Computed values

the reaction Ni(CH3N(CH3)CH2C(CH3)O)(dmap)* → Ni(dmap)* + CH3N(CH3)CH2C(CH3)O* on Ni(111), dmap: 1-dimethylamino-2-propoxide | harmonic transition-state theory on r²SCAN+rVV10//rev-vdW-DF2 (remark: the same calculation in rev-vdW-DF2 missed its lab check on barriers; no saddle was found on the path) | log10 of the forward rate constant in s⁻¹ (200 °C) 8.3 | log10 of the forward rate constant in s⁻¹ (300 °C) 9.4 | log10 of the forward rate constant in s⁻¹ (400 °C) 10.2